Ti$_{4}$Rh$_{4}$Bi$_{3}$As in P$\bar{4}$3m / SOGGA / extinction coefficient k at 193 nm 1.840